Calculated properties

Task: estimate the r2SCAN result for CdGaLiMgO$_{4}$ (space group #7).
Answer: formation enthalpy -2.1 eV per atom

Q: What does r2SCAN give for inverse trirutile Cr$_{2}$O$_{6}$W (space group #136)?
A: The formation enthalpy is -2.4 eV per atom.

Task: estimate the r2SCAN result for Al$_{2}$Na$_{2}$STe$_{3}$ (space group #63).
Answer: net magnetization 0.0 μB/atom

Q: What does r2SCAN give for the (110) face of GaIr$_{2}$ (space group #10)?
A: The vacuum work function is 5.0 eV.